compound	symmetry	case	theory	result
(103) In7Pt2La surface	I4/mmm	outermost layer La, subsurface In	r2SCAN meta-GGA	work function φ 3.09 eV
tetragonal germanium dioxide	-	S_O defect	HSE06 hybrid DFT	charge-state transition level (2+/+) referenced to the VBM 0.92 eV; charge-state transition level (2+/+) under the CBM 2.84 eV; charge-state transition level (+/0) referenced to the VBM 1.29 eV; charge-state transition level (+/0) under the CBM 2.46 eV